crystal & symmetry & measured & functional & result \\
\hline
hexagonal Sn3Pt2OsZr3 & P-62m, no. 189 & - & PBE & crystal density 11.17 g/cm3; energy relative to competing phases 116 meV per atom; crystal binding energy relative to isolated atoms 5.99 eV/atom; total density of states (TDOS) at E_F 0.44 per eV per atom \\
orthorhombic potassium plumbate (K2PbO3) & Cmc21, no. 36 & - & PBE & crystal density 4.74 g/cm3; energy relative to competing phases -39 meV per atom; crystal binding energy relative to isolated atoms 3.57 eV/atom \\
Ag7Hg2Cl11 & C2/m & - & r2SCAN & crystal density 5.45 g/cm3; energy relative to competing phases 14 meV per atom; crystal binding energy relative to isolated atoms 2.44 eV/atom \\
trigonal silver hexafluorosilicate (Ag2SiF6) & P-3m1, no. 164 & - & r2SCAN & crystal density 5.57 g/cm3; energy relative to competing phases -78 meV per atom; crystal binding energy relative to isolated atoms 4.20 eV/atom \\
SiPH6I & Cm & - & r2SCAN+D4 & crystal density 2.14 g/cm3 \\
tetragonal SnRu5Nb2B2 & P4/mbm, no. 127 & - & PBE & crystal density 10.16 g/cm3; energy relative to competing phases -34 meV per atom; crystal binding energy relative to isolated atoms 6.76 eV/atom; total density of states (TDOS) at E_F 0.36 per eV per atom \\
ilmenite-type SnTiO3 & R-3, no. 148 & - & r2SCAN+rVV10 & crystal density 4.69 g/cm3; energy relative to competing phases 27 meV per atom; crystal binding energy relative to isolated atoms 5.97 eV/atom \\
triclinic CrBaRb2I6 & P-1, no. 2 & - & r2SCAN+rVV10 & crystal density 4.48 g/cm3; energy relative to competing phases 21 meV per atom; crystal binding energy relative to isolated atoms 3.11 eV/atom \\
L12 Pt3V & - & - & r2SCAN+rVV10 & crystal density 18.02 g/cm3; crystal binding energy relative to isolated atoms 6.35 eV/atom; total density of states (TDOS) at E_F 0.968 per eV per atom \\
Ta3NbO8 & C2 & - & r2SCAN & crystal density 9.17 g/cm3; energy relative to competing phases 27 meV per atom; crystal binding energy relative to isolated atoms 7.29 eV/atom \\
Na3FeO2 & C2/m & - & r2SCAN & crystal density 2.43 g/cm3; energy relative to competing phases 69 meV per atom; crystal binding energy relative to isolated atoms 3.52 eV/atom \\
Te15Br2Cl2 & P1 & - & r2SCAN+rVV10 & crystal density 5.35 g/cm3; energy relative to competing phases 64 meV per atom; crystal binding energy relative to isolated atoms 2.38 eV/atom \\
monoclinic cadmium selenite (CdSeO3) & P21/c, no. 14 & - & r2SCAN & crystal density 5.03 g/cm3; energy relative to competing phases -54 meV per atom; crystal binding energy relative to isolated atoms 3.54 eV/atom \\
monoclinic tellurium dioxide (TeO2) & P21/c, no. 14 & TeO2 (P41212): cohesive energy = 3.57 eV per atom (heats of formation); TeO2 (phase not stated): density = 5.91 g/cm³ (one of two forms listed, form not named) & r2SCAN+rVV10 & crystal density 5.77 g/cm3; energy relative to competing phases 11 meV per atom; crystal binding energy relative to isolated atoms 3.84 eV/atom \\
orthorhombic Mn3Li2S4 & Pban, no. 50 & - & r2SCAN+rVV10 & crystal density 2.84 g/cm3; energy relative to competing phases 97 meV per atom; crystal binding energy relative to isolated atoms 4.02 eV/atom \\
rhombohedral CsSiI3 & R3m, no. 160 & - & r2SCAN & crystal density 4.15 g/cm3; energy relative to competing phases 129 meV per atom; crystal binding energy relative to isolated atoms 2.63 eV/atom \\